Compound & Space group & Case & Method & Remark & ΔHf [eV per atom] \\
\hline
Mo3RuSi4 & P-6m2 & - & PET-OMat-S (machine-learned potential) & - & -0.4 \\
N2SiTi & R-3m & - & LDA & doubtful: it includes the strain energy of another functional's geometry & -1.4 \\
Al2CuN4Si & P-6m2 & - & PBE & doubtful: it includes the strain energy of another functional's geometry & -0.6 \\
Se4Ta & P4/mcc & - & PET-MAD-S 1.6 (machine-learned potential) & - & -0.6 \\
GeSi5Sn4 & Cm & - & PBE & - & 0.1 \\
BN & P-6m2 & 2D form, 1 monolayer & SCAN & doubtful: it includes the strain energy of another functional's geometry & -1.4 \\
CuFeSe2 & P3m1 & - & PBE & - & -0.1 \\
SSe5Sn3 & R3 & - & PBE+D3(BJ) & - & -0.4 \\